crystal; symmetry; system; method; result
Cd3ZnSe4; I-42m; -; HSE06; lowest optical phonon at the zone centre (negative if imaginary) 50.18 cm⁻¹
Si3Ge2Sn; I-4m2; -2.4% uniaxial strain parallel to [001]; r2SCAN; "lowest optical phonon at the zone centre (negative if imaginary) 67.16 cm⁻¹; mean lattice thermal conductivity at 300 K 30.46 W/(m K); lattice thermal conductivity across the c axis at 300 K 35.94 W/(m K); mean lattice thermal conductivity at 300 K with a single isotope of each element 33.89 W/(m K)"